interstitial O in amorphous Ga-Zn oxide (Ga:Zn = 2:1) (at a site where it rests at charge 0 as a peroxide ion, with O bonded to Ga at 1.86 Å, Ga at 1.92 Å, and O bonded to Ga at 2.04 Å, Zn at 2.11 Å) was studied in HSE06 (remark: a learned potential made the glass; not checked against measurements, and a related check on crystals missed; a single hole may be bound too weakly; one site in one model; a lower form of another sort isn't counted), where its Ec − ε(0/-) equals 1.49 eV, its Ec − ε(-/2-) equals 2.09 eV, its ε(0/-) − Ev equals 1.25 eV and its ε(-/2-) − Ev equals 0.65 eV.